With HSE06 on r²SCAN geometries, we obtain for an In atom (bonded to 6 O; 3.95 Å from the defect) at an O vacancy holding one H (charge +1; as H on metal; the missing O was bonded to 1 In, 1 Ga and 2 Zn; nearest metals Ga at 1.9 Å, In at 2.3 Å, Zn at 2.6 Å, Zn at 3.1 Å and In at 3.6 Å) in glassy InGaZnO$_4$ (remark: such values missed their lab check, which had only other elements; a learned potential made the glass; includes a lasting rearrangement of the glass) a quadrupole coupling C_Q of ¹¹⁵In of 112 MHz.